| formula | symmetry | case | method | distance from C to its nearest atom (in the bulk, charge +1) [Å] | Löwdin charge of C (in the bulk, charge +1) [e] |
|---|---|---|---|---|---|
| gallium arsenide (GaAs) | F-43m, no. 216 | carbon on the gallium sublattice at the Ga-core 90° Shockley partial dislocation, Burgers vector 1/6⟨112⟩, line along ⟨110⟩, glide plane (111), core structure: glide set, with the double-period reconstruction, one defect per 16.0 Å of line | r²SCAN | 2.11 | -0.46 |